Calculated properties

- WMo in Fd-3m, cubic, (1 1 1)-oriented surface, 14.5 Å thick layer: PBEsol vacuum work function 4.26 eV
- YAlC in Cmcm, (110) surface, 16.2 Å film: rMS-RPBEl vacuum work function 2.99 eV
- Y2Rh2Zn in Immm, orthorhombic, (0 1 0)-oriented surface, 5.8 Å thick layer: HSE06 vacuum work function 3.31 eV
- Mn2Ga2Si, (0001) film, ~10 Å thick, indexed on the ordered crystal's axes, outermost Ga replaced by In: LDA vacuum work function 4.63 eV
- Ag5SF4 in I4/m, tetragonal, (1 1 0)-oriented surface, 11.0 Å thick layer: HSE06 vacuum work function 7.58 eV
- ZrCoNiSn in F-43m, (110) surface, 6.6 Å film: LDA vacuum work function 4.19 eV
- CaSn2, (10-10) film, t ≈ 12 Å, outermost Sn atoms replaced with Ga: TASK vacuum work function 3.76 eV
- Y3GeC in Cmcm, orthorhombic, (1 0 0)-oriented surface, 7.4 Å thick layer: HSE06 (remark: doubtful: the cells may differ in a second way, such as a distortion that only some of them made, so their differences needn't come from the stated change) vacuum work function 2.64 eV
- Rb2AcOsO6 in Fm-3m, (110) surface, 12.3 Å film: rMS-RPBEl vacuum work function 3.10 eV
- CaY2Ru, (110) film, about 10 Å thick (on the ordered crystal's own axes), with Ba for the outermost Ca: PBEsol vacuum work function 2.68 eV
- LaPtGe3 in I4mm, (100) surface, 6.7 Å film: HSE06 vacuum work function 4.03 eV
- YCuBi2 in P4/nmm, tetragonal, (1 0 0)-oriented surface, 9.0 Å thick layer: BLYP vacuum work function 3.39 eV